First-principles data

- shorted metal-ferroelectric-metal structure of Pca2_1 Hf$_{0.5}$Zr$_{0.5}$O$_{2}$(001) with W(110) as top and bottom electrodes, 8 cation planes thick, ordered alloy, bcc W strained to fit the film, abrupt single-domain model, polarization counted from cubic fluorite, with V in place of all the outermost cations and 1/2 O added for each outermost cation at its top interface, at the top electrode: r2SCAN+rVV10 (remark: this method missed its lab check; sensitive to spin; includes any change in the interface's bonding) change in electron Schottky barrier height on polarization reversal (P away from minus toward the electrode) -0.49 eV, screening length λ$_{eff}$ -0.036 Å
- a shorted capacitor of wurtzite Al0.67Sc0.33N (0001) between Mo(110) electrodes, 8 cation planes thick, ordered alloy with zigzag chains of the rarer cation, bcc Mo strained to fit the film, abrupt single-domain model, with 1/3 N added for each outermost cation at its top interface, at the bottom electrode: PBEsol with a finer k-mesh on r2SCAN+rVV10 geometries (remark: the same calculation in r2SCAN+rVV10 missed its lab check; an electrode reconstructed; includes any change in the interface's bonding) change in electron Schottky barrier height on polarization reversal (P away from minus toward the electrode) -0.34 eV
- shorted metal-ferroelectric-metal structure of Pca2_1 Hf$_{0.5}$Zr$_{0.5}$O$_{2}$(001) with Mo(110) as top and bottom electrodes, 8 cation planes thick, ordered alloy, bcc Mo strained to fit the film, abrupt single-domain model, polarization counted from cubic fluorite, with 1/2 H added for each outermost cation at its top interface, at the top electrode: PBEsol on r2SCAN+rVV10 geometries (remark: the same calculation in r2SCAN+rVV10 missed its lab check; includes any change in the interface's bonding) change in electron Schottky barrier height on polarization reversal (P away from minus toward the electrode) -0.40 eV
- Pt(111)/wz-AlN(0001)/Pt(111) heterostructure under short-circuit conditions, 8 cation planes thick, fcc Pt strained to fit the film, abrupt single-domain model, with 1/3 N added for each outermost cation at its top interface, at the top electrode: PBEsol on r2SCAN+rVV10 geometries (remark: the same calculation in r2SCAN+rVV10 missed its lab check; an electrode reconstructed; includes any change in the interface's bonding) change in electron Schottky barrier height on polarization reversal (P away from minus toward the electrode) -0.42 eV
- short-circuited TiN(111)/Hf$_{0.5}$Zr$_{0.5}$O$_{2}$(001)/TiN(111) capacitor with a polar Pca2_1 film and Ti-terminated electrodes, 8 cation planes thick, ordered alloy, rock-salt TiN strained to fit the film, abrupt single-domain model, polarization counted from cubic fluorite, with Sc in place of all the outermost cations and 1/2 O removed for each outermost cation at its top interface, at the top electrode: PBEsol on r2SCAN+rVV10 geometries (remark: the same calculation in r2SCAN+rVV10 missed its lab check; a band edge may be pinned at the Fermi level; electrons in the film probably pin an interface's barrier; includes any change in the interface's bonding) change in electron Schottky barrier height on polarization reversal (P away from minus toward the electrode) 1.45 eV
- shorted metal-ferroelectric-metal structure of Pca2_1 ZrO$_{2}$(001) with W(110) as top and bottom electrodes, monodomain film of 10 cation layers, body-centered cubic tungsten strained to match it, abrupt interfaces, cubic fluorite as the nonpolar reference: TASK on r2SCAN+rVV10 geometries (remark: the same calculation in r2SCAN+rVV10 missed its lab check; includes any change in the interface's bonding) change in electron Schottky barrier height on polarization reversal (P away from minus toward the electrode) -0.32 eV